Calculations on AgInGeSe₄ (space group I4̄) with r2SCAN+rVV10 and r2SCAN yield a hole polaron binding energy of 21 meV.